Computed values

- amorphous oxide of In and Ga in the atomic ratio 1:1, Ga atom (bonded to 5 O; to 6 O without the defect; 2.24 Å from the defect) at an O vacancy with one H 3.2 Å away (charge -1; as H on metal; the missing O was bonded to 1 In and 2 Ga; the metals nearest to the vacant site are In at 1.7 Å, Ga at 1.7 Å, Ga at 2.2 Å, Ga at 2.6 Å and Ga at 3.5 Å): LAK on r2SCAN geometries (remark: such values missed their lab check; a learned potential made the glass; metals trap two of the electrons, and in HSE06 such forms are almost never as stable as charge +1; includes a lasting rearrangement of the glass) ⁷¹Ga QCC (C_Q) -20.5 MHz
- ligand-transfer intermediate in the gas-phase reaction RuOF4 + AlI3 → RuOF3I + AlFI2, spin multiplicity 1, containing both the breaking and the forming bonds: ωB97M-V//ωB97X-D3(BJ) (remark: not checked against measurements) relative enthalpy at 298 K (vs. separated reactants) -145.4 kJ mol⁻¹
- aqueous cleavage of the Si-B bond of SiH2(OH)-BH3⁻ (a cluster model of boron-doped silicon) by water (helped by NH3), extra explicit H2O: 3, etchant: 1 mol/L, pathway: direct, no adduct: LC-ωPBE-D3(BJ)/SMD//B3LYP-D4 (remark: this method missed its lab check) effective activation Gibbs energy at 25 °C (maximum rise above the lowest preceding minimum, reactants included) 141.8 kJ mol⁻¹, common logarithm of the transition-state theory (TST) rate per bond per second in 1 molar etchant at 25 °C -12.0
- gaseous guan, name: the neutral radical of the N,N'-diisopropyl-2-dimethylamidoguanidinato ligand: G0W0@ωB97X-D3(BJ)//ωB97X-D3(BJ) (remark: not checked against measurements) ionisation energy of occupied level 7, counted from the highest, degenerate levels grouped 12.2 eV, ionisation energy of occupied level 8, counted from the highest, degenerate levels grouped 12.5 eV, ionisation energy of occupied level 9, counted from the highest, degenerate levels grouped 13.0 eV, ionisation energy of occupied level 10, counted from the highest, degenerate levels grouped 13.2 eV, ionisation energy of occupied level 11, counted from the highest, degenerate levels grouped 13.5 eV, ionisation energy of occupied level 12, counted from the highest, degenerate levels grouped 13.6 eV
- a free-standing (101) film of 8 cation layers cut from monoclinic (P21/c) ZrO2, with 3 H2O taken up on each face per 42 Å² cell: one-shot HSE06 on r2SCAN+rVV10 orbitals and geometries (remark: this method missed its lab check; sensitive to the arrangement of H; the k-mesh can miss a band edge) ionisation potential from the bulk valence band maximum averaged over the two faces 6.91 eV
- 4H-silicon carbide, Ga–Cl complex (GaSi–ClC), 4H polytype, charge -2, C1 symmetry, atom: the defect's Cl, with 3 Si and 1 Ga as neighbours: r²SCAN on-site IFC along the stiffest principal axis (rest of the lattice fixed) 13.8 eV/Å², intermediate principal value of the onsite force-constant tensor Φ_ii (all other atoms clamped) 11.0 eV/Å², on-site IFC (softest axis, other atoms fixed) 7.17 eV/Å²
- amorphous In-Ga-Zn oxide (In:Ga:Zn = 4:1:1), O atom (bonded to 3 In and 1 Zn; 2.68 Å from the defect) at an O vacancy holding one H (charge -1; as H on metal; the missing O was bonded to 3 In; nearest metals In at 2.0 Å, In at 2.1 Å, In at 2.3 Å, In at 3.1 Å and In at 3.3 Å): r²SCAN (remark: not checked against measurements; a learned potential made the glass; metals trap two of the electrons, and in HSE06 such forms are almost never as stable as charge +1; includes a lasting rearrangement of the glass; without the cell's charged background, about 0.2 eV higher per unit of positive charge; with the core hole its sign may differ) initial-state O 1s core-level binding energy shift relative to the O average in the defect-free film 0.24 eV, O 1s binding energy shift without final-state effects, relative to the same atom in the absence of the defect -0.38 eV
- WSe2 (2H polytype, P63/mmc) containing 3.2×10²⁰ P atoms per cm³ on 1% of its Se lattice sites, bulk layered material, neutral dopants in a periodic supercell, r2SCAN+rVV10 lattice constants of the pristine host: r2SCAN on r2SCAN+rVV10 geometries (remark: not checked against measurements) difference in Fermi level depth in the valence band (with SOC minus without, undoped host, rigid bands, equal hole count) -0.033 eV
- CH2CH2I adsorbed on Mo(110) already carrying 8.9 Cl adatoms per square nanometre, in-plane cell area 1.12 nm²: rev-vdW-DF2 (remark: this method missed its lab check on clean surfaces; the layer rearranges into a higher form than its reference, and a lower one may exist) formation energy relative to CH4(g), HI(g) and H2(g) 2.32 eV
- gaseous MoO2Cl(OMe), name: chloro(methoxo)dioxomolybdenum: binary-encounter-Bethe (BEB) theory on G0W0 levels//ωB97X-D3(BJ) (remark: not checked against measurements) electron-impact total ionization cross section (TICS) at 12 eV 0.0376 Å², electron-impact total ionization cross section (TICS) at 15 eV 1.28 Å², electron-impact total ionization cross section (TICS) at 20 eV 4.41 Å², electron-impact total ionization cross section (TICS) at 30 eV 9.10 Å², electron-impact total ionization cross section (TICS) at 50 eV 13.4 Å², electron-impact total ionization cross section (TICS) at 70 eV 14.7 Å²
- monoclinic hafnium oxide in #14, oxygen–hafnium divacancy (VO–VHf), at the O site with 3 Hf neighbors (average distance 2.08 Å), spin moment 1 μB in the +1 charge state and 0 μB in the 0 charge state: r²SCAN offset ΔQ of the potential energy curve minima for charge states +1 and 0 4.54 amu^½ Å, largest shift in atomic position between the relaxed +1 and 0 charge states 0.40 Å
- Ge(110) terminated with 1 ML H (one per top Ge atom) and loaded with 1.5 HCl/nm², removal of one surface atom as GeCl2(g), surface area of 1.36 nm² per cell: r2SCAN+rVV10 (remark: not checked against measurements; a rebuilt layer, which a real surface needn't reach; an upper bound) E_removal (easiest site found, any ligands from the surface) 3.70 eV
- sapphire (alumina), Ge–Ca complex (GeAl–CaAl), charge +1, spin 1/2, about C1 symmetry, nucleus: Al with 6 O at 1.80 to 2.01 Å, 1.99 Å from the atom with the most spin: PBEsol on HSE06 geometries (remark: the isotropic part lacks core polarization) ²⁷Al Fermi contact coupling A_iso -12.3 MHz, b(²⁷Al) = (A_∥ − A_iso)/2 0.64 MHz
- zinc blende gallium phosphide in #216, Ga self-interstitial (Ga_i), total spin moment of 1 μB in the 0 charge state and 0 μB in the -1 charge state: HSE06 + one-dimensional multiphonon theory (remark: one charge is never the lowest (negative U); from an extrapolated curve; such values missed their lab check badly, and real capture can be far faster) electron capture cross section by direct multiphonon emission at 300 K for the defect in charge state 0 1.7e-15 cm², electron capture cross section by direct multiphonon emission at 150 K for the defect in charge state 0 4.5e-16 cm², electron capture cross section by direct multiphonon emission at 450 K for the defect in charge state 0 2.7e-15 cm², electron capture coefficient C_n at 300 K by direct multiphonon capture, initial charge state 0 3.3e-08 cm³/s, E_a of the electron capture cross section around 300 K, defect initially in charge state 0 0.04 eV
- IrO2 (iridium oxide) in #136, interstitial I (I_i) diffusion: r2SCAN+rVV10 on rescaled r2SCAN geometries (remark: not checked against measurements; the small cell strains the interstitial, raising its energy; in at least one functional the barrier is too small to resolve; reaching this path from the most stable site may cost more) migration barrier for 3D diffusion without ZPE correction 1.57 eV, activation energy for three-dimensional migration including r2SCAN zero-point energy 1.55 eV
- Pd2Si (palladium silicide) in #189, interstitial Mg (Mg_i): r²SCAN Mg Bader charge 1.59 e, local magnetic moment on Mg 0 Bohr magnetons, defect relaxation volume 18.6 Å^3, nearest Mg–Pd separation 2.51 Å, nearest Mg–Si separation 2.75 Å
- zinc blende Ge0.5Si0.5, interstitial Pt (Pt_i), ordered cell, neutral defect: HSE06 (remark: from a small supercell, whose images affect the defect strongly) interatomic separation r(Pt-Si) for the 3 Si atoms closest to Pt 2.39 Å, interatomic separation r(Pt-Ge) for the 3 Ge atoms closest to Pt 2.51 Å
- a-In–Ga–Zn–O with cation ratio In:Ga:Zn = 2:1:3, In atom (bonded to 5 O; 3.90 Å from the defect) at interstitial H (charge +1; as a hydroxyl; nearest metals Ga at 2.5 Å, In at 2.5 Å, Ga at 2.8 Å, Zn at 2.9 Å and In at 2.9 Å): HSE06 on r2SCAN geometries (remark: such values missed their lab check, which had only other elements; a learned potential made the glass) ¹¹⁵In quadrupolar coupling constant C_Q -162 MHz
- low-cristobalite SiO2(101) carrying 4.9 single (Q³) SiOH groups per 100 Å², reaction O-Sn(OMe)3* + NH3 → O-Sn(NH2)(OMe)2* + MeOH (co-reactant's ligand exchange; following O-H* + Sn(OMe)4 → O-Sn(OMe)3* + MeOH; the grafted Sn is bonded to one O and one OH of the surface), in-plane supercell area of 1.63 nm²: rev-vdW-DF2//r2SCAN+rVV10 (remark: not checked against measurements) E_ads before reaction (negative = bound) -1.07 eV, overall reaction energy ΔE (isolated reactants → isolated products) 0.39 eV, E(separated products) − E(separated reactants) at the best site found 0.10 eV, ΔE_rxn from separated reactants to products still adsorbed on the surface -0.50 eV, gaseous product desorption energy 0.89 eV
- the aqueous cleavage of the Si-C bond of Si(OH)3-CH3 (a cluster model of a low-k organosilicate) by HF, 4 further explicit waters, etchant at 1 mol/L, an alternative to the lowest path found, associative path: ωB97M-V/C-PCM//B3LYP-D4 (remark: this method missed its lab check) effective activation Gibbs energy at 25 °C (maximum rise above the lowest preceding minimum, reactants included) 171.9 kJ mol⁻¹
- dissociation of adsorbed CH3CH2I into adsorbed CH2CH2I and H on Ir(111) with 1.9 preadsorbed Cp ligands per nm², in-plane cell area 1.61 nm²: rev-vdW-DF2 (remark: the layer has a lower arrangement that the search missed; further bonds break past the saddle) d_TS(C-H), breaking bond 1.21 Å, magnitude of the TS imaginary frequency with the slab atoms held fixed 107 cm-1, net Bader charge on the adsorbate in the activated complex 0.08 e, ΔZPE‡ (forward) -0.13 eV
- HfC (hafnium carbide) in #225, Al diffusion via vacancies, C-site substitutional–vacancy pair, vacancy also on the C site: PBEsol on r2SCAN geometries (remark: not checked against measurements; activation energies built on it missed their lab check) migration energy for three-dimensional diffusion 2.91 eV, highest saddle-point energy for solute jumps, relative to the most stable solute–vacancy pair 1.68 eV
- cubic boron nitride, C incorporated on the B sublattice (CB), charge state -1, Cs symmetry: PBEsol at r2SCAN's lattice average distance between the defect C atom and 3 neighboring N atoms 1.480 Å
- the reaction Pt(Cp)* + O* → Pt* + cyclo[CH(O)CHCHCHCH]* on Pt(111): harmonic transition-state theory on optB88-vdW//rev-vdW-DF2 (remark: the same calculation in rev-vdW-DF2 missed its lab check on barriers; the saddle is only one stage's, and another may be higher; a much lower path may exist; DFT didn't follow the whole path) lg(k_f/s⁻¹) at 200 °C, site-normalised, unit coverages -2.8, lg(k_f/s⁻¹) at 300 °C, site-normalised, unit coverages -0.2, lg(k_f/s⁻¹) at 400 °C, site-normalised, unit coverages 1.6, common logarithm of the rate constant of the back reaction in s⁻¹ per site, at 300 °C and unit coverages 4.3
- Al (aluminum) in #225, arsenic atoms randomly occupying aluminum lattice sites, 2.9 defects per 100 lattice sites: PBEsol typical nearest-neighbor distance d(As–As) 4.52 Å, typical d_NN(As→Al) 2.79 Å, typical nearest-neighbor distance d(Al–Al) 2.82 Å
- the gas-phase protolysis TaHI4 + H2 → TaH2I3 + HI: CCSD(T)//ωB97X-D3(BJ) (remark: the same calculation in ωB97M-V missed its lab check on activation energies; the saddle lies below the separated products; its basis overbinds saddles with such heavy atoms, so the barrier is probably too low) ΔH‡(298 K) relative to separated reactants on the singlet surface 122.1 kJ mol⁻¹
- C-substituted BP (F-43m, 1.56% C occupancy on the P site, 6.7×10²⁰ cm⁻³), neutral dopants in a periodic supercell, undoped r2SCAN lattice parameters, without SOC: TASK on r2SCAN geometries (remark: the same calculation in HSE06 missed its lab check) calculated E_g(charged) − E_g(neutral) for the undoped host with as many holes in jellium 0.010 eV, optical effective mass m*_opt of the dopant-free host with as many holes and a uniform neutralizing background 0.354 m0, unscreened plasma energy of the undoped host at the same hole concentration with a jellium background 1.62 eV
- polar orthorhombic HfO2 (space group Pca2_1) with 3.12% of the cations replaced by Y and 3.12% by V, fully relaxed (zero stress), one Hf30YVO64 SQS realization, single ferroelectric domain, Voigt axes 1 ∥ long lattice vector and 3 ∥ P counted from fluorite: PBEsol (remark: not checked against measurements) d33 -1.9 pm/V, d31 -6.4 pm/V, d32 -2.2 pm/V, d15 -4.5 pm/V, d24 8.1 pm/V, effective thin-film piezoelectric constant d33,f, clamped in plane, along c -4.22 pm/V
- clean, 2×1-reconstructed (001) face of silicon, band of the antisymmetric Si-Cl stretch of Cl bonded to Si (2 modes per cell) at the reacting site after the step SiHCl3(g) → SiCl3* + H* (at the two atoms of one dimer (bare Ge and bare Ge)), in-plane cell area of 2.4 nm²: r2SCAN+rVV10 (remark: the product may have lower forms) harmonic vibrational frequency of the band's lowest mode 558 cm-1, highest harmonic normal-mode frequency within the band 579 cm-1, harmonic vibrational frequency for an electric field normal to the surface 558 cm-1, IR frequency in the harmonic approximation, with the E-field along the surface 567 cm-1
- β-Si3N4(0001) with respective NH2 and NH surface densities of 6.0 and 6.0 nm⁻², reaction N-H* + AlH3(NMe3) → N-AlH2(NMe3)* + H2 (first ligand exchange), in-plane supercell area of 1.50 nm²: r2SCAN+rVV10 highest occupied level of the slab relative to the vacuum level after the reaction and removal of any gaseous product -4.01 eV, E_LUMO − E_vac of the slab after reaction, with any gaseous byproduct removed -0.45 eV, change in slab dipole per cell along the outward normal from before to after the step, once any volatile product has left 0.19 e Å
- aqueous cleavage of the Si-O bond of Si(OH)3-OAs(OH)2 (a cluster model of arsenic-doped oxide) by HO2⁻ (keeping its O-O bond), 3 additional explicit water molecules, 1 M etchant, associative mechanism: LC-ωPBE-D3(BJ)/SMD//B3LYP-D4 (remark: this method missed its lab check) effective activation Gibbs energy at 25 °C (maximum rise above the lowest preceding minimum, reactants included) 43.6 kJ mol⁻¹, common logarithm of the transition-state theory (TST) rate per bond per second in 1 molar etchant at 25 °C 5.2
- interstitial O near the HfSiO4/Si(001) interface, interface 2 (lower (001) face of Si, against HfSiO4), 0.5 Å into the Si, coordinated by 3 Si in charge state +2 and by 2 Si in charge state -2: HISS (remark: one site in one model; one charge is only metastable; its rebonding leaves an atom further out short of a bond; the same calculation in HSE06 missed its lab check) 0/-1 CTL with respect to the VBM of Si 4.35 eV, 0/-2 CTL with respect to the VBM of Si 2.79 eV